First-principles data

Ga₃AuSc₄ [P4/mmm, No. 123], neutral gold-on-gallium antisite defect (site 1 of 2), pure-element reservoirs, 32-atom supercell by OFR2 (remark: doubtful: it includes the strain energy of another functional's geometry) => defect formation energy -0.52 eV
Ca₂C₂At [C2/c, No. 15] by PET-MAD-S 1.6 (machine-learned potential) => energy of formation -0.71 eV/atom
OsTl₂NiO₆ [Fm3̄m, No. 225] by optB86b-vdW (remark: not the ground state; doubtful: the moment doesn't fit the electron count, so bands are partly filled on this k-mesh) => largest spin moment on one atom 1.591 μB
CaCdNb4O12 [C2/m] by r2SCAN meta-GGA => mean distance from Ca to its 6 nearest neighbours 2.385 Å, mean distance from Cd to its 6 nearest neighbours 2.354 Å
NbMnIrAl [F-43m] by HSE06 hybrid DFT (remark: doubtful: it includes the strain energy of another functional's geometry) => energy of formation -0.41 eV/atom
Pd2GeSi [P4mm] by OFR2 (remark: doubtful: it includes the strain energy of another functional's geometry) => energy of formation -0.40 eV/atom
Nb5Ru [P4/mmm], (110) surface, 6.8 Å film by r2SCAN+D3(BJ) => density of states within about 0.2 eV of the Fermi level 1.138 states/eV per atom
(112̄0) PtCaAs surface [P6̄m2, No. 187], t_film = 4.2 Å by SG4 (remark: doubtful: it includes the strain energy of another functional's geometry) => surface energy 0.94 J/m2